Computed values

formula; symmetry; method; calculated band gap [eV]
Rb₂NaCuS₂; C2/c; DFT-r2SCAN; 2.49